Simulation summary

At the DFT (LDA) level, γ-copper monoiodide [F-43m, no. 216] shows a hole effective mass (harmonic mean over directions) of 0.364 m₀, a Hill shear modulus of 13.83 GPa, a Young's modulus (Voigt–Reuss–Hill average) of 38.61 GPa, a C11 of 72.27 GPa and a C12 of 56.71 GPa. In the lab, it shows a hole mass of 1.4 m_e (from emission band temperature shift, exciton-electron collision emission), a C11 of 45.1 GPa (sphalerite) and a C12 of 30.7 GPa (sphalerite).

At the DFT-PBE level, ordered Ge₀.₅Si₀.₅O₂ [Cc, no. 9] (under biaxial strain of +1.6% in the (001) plane) (remark: doubtful) shows a hole effective mass (harmonic mean over directions) of 3.485 m₀.

At the mBJ level, Y3Ga4N7 [C2/m] shows a hole effective mass (harmonic mean over directions) of 0.657 m₀.

At the rev-vdW-DF2 level, WMo3S8 [Cmcm] shows a hole effective mass (harmonic mean over directions) of 0.736 m₀, a Hill shear modulus of 42.90 GPa, a Young's modulus (Voigt–Reuss–Hill average) of 105.0 GPa, an ω_max(Γ) of the simulation cell of 462.2 cm^-1, an energy relative to the ordered Pmm2 structure of -0.408 meV atom⁻¹ and a Poisson's ratio (Voigt–Reuss–Hill average) of 0.224.

At the DFT (LDA) level, ordered SnS₀.₅Se₁.₅ [P-3m1, no. 164] (under biaxial strain of +0.5% in the (0001) plane) shows a hole effective mass (harmonic mean over directions) of 0.588 m₀.

At the PBE+D3(BJ) level, AlB₃N₄ [Imm2, no. 44] (P = 0.5 GPa) (remark: doubtful) shows a hole effective mass (harmonic mean over directions) of 1.127 m₀.

According to DFT-PBE, CaPbHfTiO₆ [P-42c, no. 112] (remark: doubtful) has a hole effective mass (harmonic mean over directions) of 1.374 m₀.

According to r2SCAN+D3(BJ), LiOH (anhydrous lithium hydroxide) [P4/nmm, no. 129] (under biaxial strain of +1% in the (001) plane) has a hole effective mass (harmonic mean over directions) of 1.853 m₀, a strain-induced change in total energy of 0.532 meV atom⁻¹ and an avg. in-plane stress (+ = tension) of 1.044 GPa.

According to PBE+D3(BJ), ordered AgCl₀.₂₅I₀.₇₅ [P3m1, no. 156] (uniaxial strain ε = +1% along [11-20]) has a hole effective mass (harmonic mean over directions) of 0.649 m₀, a strain-induced change in total energy of 0.116 meV atom⁻¹ and a tension-positive uniaxial stress of 0.147 GPa.

According to GFN1-xTB (tight binding), TiO₂ (titanium(IV) oxide) [P3₂21, no. 154] (uniaxial strain ε = -0.8% along [1-100]) has a hole effective mass (harmonic mean over directions) of 2.647 m₀, a strain-induced change in total energy of 0.157 meV atom⁻¹ and a tension-positive uniaxial stress of -0.368 GPa. When unstrained TiO2 (anatase, I41/amd) is measured, the hole mass is 0.8 m_e.

According to rev-vdW-DF2, AlBN2 [P3m1] has a hole effective mass (harmonic mean over directions) of 0.940 m₀.

At the DFT (LDA) level, the yttrium indium aluminum nitride Y₂InAlN₄ [P2/m, no. 10] shows a hole effective mass (harmonic mean over directions) of 0.793 m₀.

According to PBEsol+D3, the indium gallium aluminum phosphide InGa₂Al₃P₆ [Cm, no. 8] (uniaxial strain ε = -0.8% along [001]) has a hole effective mass (harmonic mean over directions) of 0.280 m₀.

At the DFT (LDA) level, orthorhombic silicon(IV) sulfide [Ibam, no. 72] (P = 4 GPa) shows a hole effective mass (harmonic mean over directions) of 0.973 m₀.

According to DFT (LDA), MoSeTe [P-6m2, no. 187] has a hole effective mass (harmonic mean over directions) of 0.756 m₀.

At the GLLB-SC level, MgZnSSe [R3m, no. 160] shows a hole effective mass (harmonic mean over directions) of 0.380 m₀.

At the DFT-PBEsol level, Zn2GaAl3O8 [R-3m] (on the lattice of Zn2InAl3O8) (remark: doubtful) shows a hole effective mass (harmonic mean over directions) of 0.782 m₀.

According to DFT-PBE, HfSnSi₂O₈ [P2, no. 3] (remark: doubtful) has a hole effective mass (harmonic mean over directions) of 2.559 m₀.

According to GFN1-xTB (tight binding), GeSi₂N₄ [Pm, no. 6] (under biaxial strain of +1.5% in the (001) plane) has a hole effective mass (harmonic mean over directions) of 1.903 m₀, a strain-induced change in total energy of 4.422 meV atom⁻¹ and an avg. in-plane stress (+ = tension) of 4.021 GPa.

At the DFT-PBEsol level, PtSnS [P213] shows a hole effective mass (harmonic mean over directions) of 0.330 m₀.

According to PBE+D3(BJ), Sn₂Pt₂S₇Se [Cm, no. 8] (uniaxial strain ε = -3% along [100]) has a hole effective mass (harmonic mean over directions) of 0.507 m₀, a strain-induced change in total energy of 1.499 meV atom⁻¹ and a tension-positive uniaxial stress of -0.697 GPa.

According to vdW-DF-cx, Na₂H₃CO₄F [P2₁/m, no. 11] (remark: doubtful) has a hole effective mass (harmonic mean over directions) of 5.735 m₀.

According to DFT-r2SCAN, ZnBi₂SiO₆ [R3, no. 146] has a hole effective mass (harmonic mean over directions) of 1.320 m₀.

According to r2SCAN+rVV10, the tin cadmium oxide SnCdO₂ [P4mm, no. 99] (same cell size and shape as SnGeO₂) (remark: doubtful: the gap is so narrow that the bands may be inverted) has a hole effective mass (harmonic mean over directions) of 1.210 m₀.